{"compound": "Cu4In3AlO8", "space_group": "C2/m", "system": "neutral O interstitial, 32-atom cell, from the pure elements", "method": "MACE-MPA-0+D3(BJ) (machine-learned potential)", "formation energy [eV]": -0.72}
{"compound": "lutetium oxyselenide", "space_group": "P63/mmc, No. 194", "system": "neutral native Lu interstitial, 30-atom cell, from the pure elements", "method": "HSE06", "remark": "doubtful: it includes the strain energy of another functional's geometry", "formation energy [eV]": 5.89}
{"compound": "ScNiNO", "space_group": "Pmmm, No. 47", "system": "neutral H interstitial defect, 32-atom cell, from the pure elements", "method": "PBEsol", "formation energy [eV]": 0.63}
{"compound": "Zr3TiO", "space_group": "Pm-3m, No. 221", "system": "neutral O vacancy, 35-atom cell, from the pure elements", "method": "PBEsol", "formation energy [eV]": 6.33}
{"compound": "Sr3Ti2SnO9", "space_group": "P-3m1, No. 164", "system": "neutral Ti on the Sr site (site 1 of 2), 30-atom cell, from the pure elements", "method": "r2SCAN", "remark": "doubtful: the cell isn't fully relaxed", "formation energy [eV]": 4.37}
{"compound": "RuRh2Co", "space_group": "P4/mmm", "system": "neutral Rh-on-Ru antisite, 32-atom cell, from the pure elements", "method": "r2SCAN", "formation energy [eV]": -0.06}
{"compound": "CoNi5Si6", "space_group": "Pmm2", "system": "neutral Si-on-Ni antisite (site 2 of 5), 48-atom cell, from the pure elements", "method": "r²SCAN-L", "remark": "doubtful: it includes the strain energy of another functional's geometry", "formation energy [eV]": 3.46}
{"compound": "YScO2", "space_group": "R-3m, No. 166", "system": "neutral Y on the Sc site, 28-atom cell, from the pure elements", "method": "r²SCAN+rVV10", "formation energy [eV]": 0.14}
{"compound": "Ti3TaGe2Si6", "space_group": "C222", "system": "neutral Si-on-Ge antisite, 24-atom cell, from the pure elements", "method": "HSE06", "remark": "doubtful: it includes the strain energy of another functional's geometry", "formation energy [eV]": -0.29}
{"compound": "BaPtAl6", "space_group": "P4/mmm", "system": "neutral Al-on-Pt antisite, 32-atom cell, from the pure elements", "method": "PBEsol", "formation energy [eV]": 2.94}
{"compound": "tritin tetroxide", "space_group": "Pbam, No. 55", "system": "neutral O vacancy (site 2 of 2), 42-atom cell, Sn-rich", "method": "PET-OMAD-S (machine-learned potential)", "remark": "doubtful: it relaxed to a cell whose proportions differ from the given one's by over 8%", "formation energy [eV]": 1.36}
{"compound": "WPd6Zn", "space_group": "P4/mmm", "system": "neutral Pd-on-Zn antisite, 32-atom cell, from the pure elements", "method": "r2SCAN", "formation energy [eV]": 1.20}
{"compound": "RbH", "space_group": "Pm-3m", "system": "neutral H vacancy, 32-atom cell, Rb-rich", "method": "PET-OMat-S (machine-learned potential)", "formation energy [eV]": 0.78}
{"compound": "Cu3NbS3Se", "space_group": "R3m, No. 160", "system": "neutral S vacancy, 32-atom cell, from the pure elements", "method": "MACE-MPA-0 (machine-learned potential)", "formation energy [eV]": 3.07}
{"compound": "LaHfP2", "space_group": "R-3m", "system": "neutral P vacancy, 28-atom cell, from the pure elements", "method": "PET-OMat-S (machine-learned potential)", "formation energy [eV]": 3.42}
{"compound": "Sr3In8Sn3", "space_group": "C2/m, No. 12", "system": "neutral Sn vacancy (12-fold site), 28-atom cell, from the pure elements", "method": "PET-OMAD-S (machine-learned potential)", "formation energy [eV]": 0.43}
{"compound": "SnZrO3", "space_group": "R-3", "system": "neutral Sn vacancy, 40-atom cell, from the pure elements", "method": "optB86b-vdW", "remark": "doubtful: it includes the strain energy of another functional's geometry", "formation energy [eV]": 4.04}
{"compound": "La2Pd3Zn6", "space_group": "P31m, No. 157", "system": "neutral native Zn interstitial, 33-atom cell, from the pure elements", "method": "r²SCAN+SOC", "remark": "doubtful: it includes the strain energy of another functional's geometry", "formation energy [eV]": 0.73}
{"compound": "Cd4HgTe5", "space_group": "Cm, No. 8", "system": "neutral H interstitial defect, 30-atom cell, from the pure elements", "method": "r2SCAN", "remark": "doubtful", "formation energy [eV]": 1.54}
{"compound": "TaNbW2S8", "space_group": "P-6m2, No. 187", "system": "neutral Ta vacancy, 48-atom cell, from the pure elements", "method": "HSE06+D3(BJ)", "remark": "doubtful: it includes the strain energy of another functional's geometry", "formation energy [eV]": 6.54}
{"compound": "CaCu2AlS4", "space_group": "I-42m, No. 121", "system": "neutral Al vacancy, 32-atom cell, from the pure elements", "method": "r²SCAN+D3(BJ)-ATM", "remark": "doubtful: it includes the strain energy of another functional's geometry", "formation energy [eV]": 5.40}
{"compound": "LiCa2TcH6", "space_group": "Fm-3m, No. 225", "system": "neutral O interstitial defect, 40-atom cell, from the pure elements", "method": "HSE06", "formation energy [eV]": -2.96}
{"compound": "NiAu4Cu3Sn4", "space_group": "Pmmm, No. 47", "system": "neutral native Sn interstitial, 24-atom cell, from the pure elements", "method": "r2SCAN", "remark": "doubtful: a label or description may not fit the structure that was computed", "formation energy [eV]": 2.40}
{"compound": "Zr6AlTe2", "space_group": "P31m, No. 157", "system": "neutral native Te interstitial, 27-atom cell, from the pure elements", "method": "PET-OMAD-S (machine-learned potential)", "formation energy [eV]": 3.07}